We ran rev-vdW-DF2//r2SCAN+rVV10 on the reaction Ru(PhEt)* + H2 → Ru(H2)* + PhEt (with the co-reactant's H-H bond parted) on amorphous Si3N4 with 4.3 NH2 and 4.3 NH per nm², carrying the product of Ru(PhEt)(Et-chd) → Ru(PhEt)* + Et-chd (1.16 nm² cell) (remark: not checked against measurements; its edge-sharing tetrahedra may be unusually reactive; one patch of a glass that a learned potential made; the precursor's own reaction is doubtful; the reference surface relaxed to a lower form; the slab has a lower form; the surface rearranged as it relaxed) and found that its reaction energy (from the separated reactants to the separated products) is 0.20 eV.
We ran r2SCAN+rVV10 on the reaction [C5H14NSi]* + Al(iBu)3 → iBu* + [C5H14NSi]Al(iBu)2* (Al(iBu)3 = triisobutylaluminium) at a full inhibitor layer of (dimethylamino)trimethylsilane (bound by SiMe3(NMe2) → SiC5H14N* + ½ H2; 2.0 per nm²) on clean W(110) surface (1.48 nm² periodic slab model) (remark: not checked against measurements) and found that its transition-state energy (relative to the separated reactants) is 1.91 eV, its activation barrier (from the adsorbed state) is 2.75 eV and its reaction energy (from the separated reactants to the adsorbed products) is 0.57 eV.
We ran RPBE//r2SCAN+rVV10 on the reaction O-H* + MoO2(acac)2 → O-MoO2(acac)* + Hacac (MoO2(acac)2 = bis(acetylacetonato)dioxomolybdenum) on TiN(111) with a full monolayer of O at the next-layer N lattice sites and 1/3 ML H bonded to O (1.62 nm² periodic slab model) (remark: not checked against measurements; a structure isn't fully relaxed; other bonds change too) and found that its reaction energy (from the separated reactants to the adsorbed products) is 1.12 eV and its desorption energy of the gaseous product is -0.60 eV.
We ran transition-state theory on r2SCAN+rVV10 on the reaction C4H12NOSi* + H* → C4H13NOSi at a full inhibitor layer of bis(dimethylamino)dimethylsilane (bound by SiMe2(NMe2)2 + H* → SiC4H12N* + C2H7N; 1.9 per nm²) on disordered RuO2 layer on Ru(0001), with 3.8 OH per nm² (a model of ruthenium's native oxide) (1.57 nm² cell) (remark: this method missed its lab check on layers' densities and losses; one patch of a glass that a learned potential made; the loss may only thin the layer) and found that its log10 of the net rate per site in s⁻¹, ignoring competing reactions (150 °C) is -5.4, its log10 of the net rate per site in s⁻¹, ignoring competing reactions (250 °C) is -0.6, its log10 of the net rate per site in s⁻¹, ignoring competing reactions (350 °C) is 2.7 and its log10 of the net rate per site in s⁻¹, ignoring competing reactions (450 °C) is 5.0.
When the reaction Ru(C6H6)(chd) → Ru(chd)* + C6H6* (Ru(C6H6)(chd) = (benzene)(1,3-cyclohexadiene)ruthenium) at a full inhibitor layer of bis(dimethylamino)dimethylsilane (bound by SiMe2(NMe2)2 → SiC6H17N2* + ½ H2; 1.9 per nm²) on clean Ru(0001) surface (1.57 nm² periodic slab model) is calculated with optB88-vdW//r2SCAN+rVV10 (remark: not checked against measurements; the inhibitors move aside, over an unknown barrier; the top may be a constrained point on the way into the layer), the transition-state energy (relative to the separated reactants) is 0.33 eV.
When tricarbonyl(trimethylenemethane)ruthenium adsorbed on a full inhibitor layer of octylphosphonic acid (bound by OctPO3H2 + OH* → PC8H18O3* + H2O; 4.1 per nm²), less one molecule per cell, on non-crystalline SiO2 with 4.1 surface OH groups per square nanometer (1.45 nm² periodic slab model) is calculated with transition-state theory on rev-vdW-DF2//r2SCAN+rVV10 (remark: not checked against measurements; one patch of a glass that a learned potential made; the reference layer relaxed to a lower form; the slab has a lower form; with estimated vibrations), the log10 of the rate constant of molecular desorption in s⁻¹ (150 °C) is 12.7.
When the reaction [C6H6N]* + InMe3 → Me* + [C6H6N]InMe2 (InMe3 = trimethylindium) at a full inhibitor layer of aniline (bound by aniline + OH* → C6H6N* + H2O; 4.5 per nm²) on non-crystalline Al2O3 with 7.2 surface OH groups per square nanometer (1.11 nm² periodic slab model) is calculated with optB88-vdW//r2SCAN+rVV10 (remark: not checked against measurements; one patch of a glass that a learned potential made; the slab has a lower form), the transition-state energy (relative to the separated reactants) is 1.55 eV, the activation barrier (from the adsorbed state) is 2.11 eV, the reaction energy (from the separated reactants to the adsorbed products) is 1.37 eV and the reaction energy (from the separated reactants to the separated products) is 2.23 eV.
When methoxo(methyl)bis(methylcyclopentadienyl)hafnium adsorbed on OH/H-terminated Si(100)-(2×1) (one of each per dimer, all OH on the same side of the dimer row) (1.18 nm² periodic slab model) is calculated with r2SCAN+rVV10, the change in the cell's dipole moment on adsorption (positive if its positive end points outward) is 0.44 e Å, the zero-point correction to the adsorption energy is 0.07 eV and the harmonic entropy of adsorption (250 °C, 1 bar) is -236 J/(mol K).
We ran r2SCAN+rVV10 on the reaction Ru(EtCp)2 → Ru(EtCp)* + EtCp* (Ru(EtCp)2 = bis(ethylcyclopentadienyl)ruthenium) on clean Ta(110) surface (1.23 nm² periodic slab model) and found that its Ru-C distance at the transition state (a bond that the reaction breaks, shortest of 5) is 2.76 Å, its Ru-C distance at the transition state (a bond that the reaction breaks, longest of 5) is 5.19 Å, its lower bound on the transition state's imaginary frequency is 60 cm-1 and its zero-point correction to the transition-state energy (relative to the separated reactants) is -0.23 eV.
When the initial uptake of (tert-butyl)phosphine with no inhibitor on clean Ge(100)-p(2×2) with buckled dimers vs. amorphous SiO2 with 4.1 OH/nm² (precursor pressure of 10 Pa) is calculated with transition-state theory on rev-vdW-DF2//r2SCAN+rVV10 (no better than guessing on published processes) (remark: this method missed its lab check on sticking probabilities; first steps on ideal surfaces, not a film's selectivity; one patch of a glass that a learned potential made; the limits are for a further step that takes 1 s or no time; the slab has a lower form; this approach missed its lab check on selectivity; uptake on SiO2 may be too low; uptake on bare Ge may be too low), the lower limit of log10 of the uptake rate on bare Ge over that on SiO2 (400 °C) is 10.3, the lower limit of log10 of the uptake rate on bare Ge over that on SiO2 (500 °C) is 7.4, the lower limit of log10 of the uptake rate on bare Ge over that on SiO2 (600 °C) is 6.0, the upper limit of log10 of the uptake rate on bare Ge over that on SiO2 (400 °C) is 17.8, the upper limit of log10 of the uptake rate on bare Ge over that on SiO2 (500 °C) is 15.6 and the upper limit of log10 of the uptake rate on bare Ge over that on SiO2 (600 °C) is 13.9.
When trichloro(cyclopentadienyl)hafnium adsorbed on a full inhibitor layer of aniline (bound by aniline + OH* → C6H6N* + H2O; 4.2 per nm²), less one molecule per cell, on amorphous HfO2 with 6.7 OH per nm² (1.19 nm² cell) is calculated with ωB97M-V//r2SCAN+rVV10 (remark: not checked against measurements; one patch of a glass that a learned potential made), the molecular adsorption energy (negative if bound) is -0.95 eV.
When the reaction Ge-H* + Si3H8 → Ge-SiH(SiH3)2* + H2 on H-terminated Si0.5Ge0.5(100)-(2×1) (one H per dimer atom) (10 Pa gas pressure, 1.22 nm² cell) is calculated with transition-state theory on rev-vdW-DF2//r2SCAN+rVV10 (remark: this method missed its lab check on sticking probabilities; one random arrangement of the alloy), the Arrhenius activation energy of the reaction from the adsorbed state (250 °C) is 1.63 eV, the log10 of the rate constant of the reaction from the adsorbed state in s⁻¹ (250 °C) is -3.0, the log10 of the reverse rate constant in s⁻¹ (250 °C) is -8.4 and the log10 of the reaction probability per collision (250 °C) is -16.7.
We ran r2SCAN+rVV10 on the reaction MoO2Cl2 → MoO2Cl2* (between the inhibitors) at a full inhibitor layer of hexanethiol (bound by HexSH → C6H13S* + ½ H2; 5.9 per nm²) on clean Mo(110) surface (1.54 nm² periodic slab model) (remark: not checked against measurements; the inhibitors move aside, over an unknown barrier; the top may be a constrained point on the way into the layer) and found that its transition-state energy (relative to the separated reactants) is 1.14 eV and its activation barrier (from the adsorbed state) is 1.82 eV.
We ran transition-state theory on HSE06-D3(BJ)//r2SCAN+rVV10 on MoCl5 adsorbed on a full inhibitor layer of aniline (bound by aniline + OH* → C6H6N* + H2O; 4.9 per nm²), less one molecule per cell, on wurtzite-phase ZnO(0001) hydroxylated to a coverage of 5.6 bridge-bonded OH per nm² (10 Pa gas pressure, 1.44 nm² cell) (remark: not checked against measurements; its electronic state is in doubt; the adsorbed precursor is ionized, so this holds only at about one per cell; the polar slab has an unscreened field; with estimated vibrations) and found that its log10 of the equilibrium fractional coverage by the intact molecule, ignoring reactions (400 °C) is -5.9.
When the reaction Ge-H* + MoOCl4 → Ge-Cl* + MoHOCl3 on Ge(100)-(2×1), with one H on each dimer atom (1.28 nm² cell) is calculated with r2SCAN+rVV10, the Ge-Cl distance at the transition state (a bond that the reaction forms) is 2.36 Å, the Mo-H distance at the transition state (a bond that the reaction forms) is 1.78 Å, the Ge-H distance at the transition state (a bond that the reaction breaks) is 1.89 Å, the Mo-Cl distance at the transition state (a bond that the reaction breaks) is 2.84 Å, the lower bound on the transition state's imaginary frequency is 52 cm-1 and the zero-point correction to the transition-state energy (relative to the separated reactants) is -0.02 eV.
We ran r2SCAN+rVV10 on the reaction MoO2Cl2 → MoO2Cl* + Cl* at a full inhibitor layer of 3-hexyne (bound by hexyne + H* → C6H11*; 2.8 per nm²), less one molecule per cell, on wurtzite CoO(0001) with 5.7 bridging OH per nm² (a model of cobalt's native oxide) (1.40 nm² cell) (remark: a surface atom is drawn up, over an unknown barrier; the reference layer relaxed to a lower form) and found that its reacting Mo-O distance at the transition state is 2.10 Å, its reacting Cl-Co distance at the transition state is 3.03 Å, its reacting Mo-Cl distance at the transition state is 2.57 Å and its reacting O-Co distance at the transition state is 2.26 Å.
When the reaction O-H* + MoCl5 → O-MoCl4* + HCl on amorphous Si2N2O with surface coverages of 1.7 nm⁻² for NH2, 3.4 nm⁻² for OH and 3.4 nm⁻² for NH (10 Pa gas pressure, 1.18 nm² cell) is calculated with transition-state theory on rev-vdW-DF2//r2SCAN+rVV10 (remark: this method missed its lab check on sticking probabilities; its edge-sharing tetrahedra may be unusually reactive; one patch of a glass that a learned potential made; the products lie above the transition state; the saddle may be that of another motion; the slab has a lower form), the log10 of the reverse rate constant in s⁻¹ (250 °C) is 10.3 and the log10 of the reaction probability per collision (250 °C) is 0.0.
We ran optB88-vdW//r2SCAN+rVV10 on the reaction Ru(EtCp)(dmpd) → C14H19Ru* + H* (by C-H scission; Ru(EtCp)(dmpd) = (2,4-dimethylpentadienyl)(ethylcyclopentadienyl)ruthenium) on bare C54-TiSi2(001) (1.57 nm² cell) (remark: r2SCAN+rVV10 missed its lab check on barriers; a higher saddle may lie on the way; its electronic state is in doubt; the adsorbed molecule has a nearly broken bond; the slab has a lower form) and found that its activation barrier (from the adsorbed state) is 0.79 eV.
We ran optB88-vdW//r2SCAN+rVV10 on the reaction Ru(PhEt)(Et-chd) → Ru(PhEt)* + Et-chd* (Ru(PhEt)(Et-chd) = (1-ethyl-1,4-cyclohexadiene)(ethylbenzene)ruthenium) on clean Co(0001) surface (1.47 nm² periodic slab model) (remark: not checked against measurements) and found that its reaction energy (from the separated reactants to the adsorbed products, with the surface annealed) is -3.12 eV.
When the reaction Mo(PhEt)* + H2 → Mo(H2)* + PhEt (with the co-reactant's H-H bond parted) on AlN(0001), with NH2 on three in four of the top Al atoms and NH3 on the rest, carrying the product of Mo(PhEt)2 → Mo(PhEt)* + PhEt (1.00 nm² periodic slab model) is calculated with r2SCAN+rVV10 (remark: not checked against measurements; its electronic state is in doubt; the polar slab has an unscreened field; the precursor's own reaction is doubtful), the reaction energy (from the separated reactants to the separated products) is 1.66 eV.
We ran transition-state theory on rev-vdW-DF2//r2SCAN+rVV10 on the reaction HfCp(NMe2)3 → C11H22HfN3* + H* (by C-H scission; HfCp(NMe2)3 = (cyclopentadienyl)tris(dimethylamido)hafnium) on bare Cu(100) (1.01 nm² cell, gas at 10 Pa) (remark: this method missed its lab check on sticking probabilities; crowded by its periodic images; the adsorbed molecule has a nearly broken bond) and found that its Arrhenius activation energy of the reaction from the adsorbed state (250 °C) is 1.10 eV and its log10 of the rate constant of the reaction from the adsorbed state in s⁻¹ (250 °C) is -0.3.
We ran ωB97M-V//r2SCAN+rVV10 on the reaction Ru(acac)(CO)2* + H2 → RuH(CO)2* + Hacac on hydroxylated monoclinic ZrO2(-111), with 4.5 bridging OH per nm², carrying the product of Ru(acac)2(CO)2 → Ru(acac)(CO)2* + acac* (1.33 nm² periodic slab model) (remark: not checked against measurements; the precursor's own reaction is doubtful) and found that its reaction energy (from the separated reactants to the adsorbed products) is 1.18 eV, its reaction energy (from the separated reactants to the separated products) is 1.75 eV and its desorption energy of the gaseous product is 0.57 eV.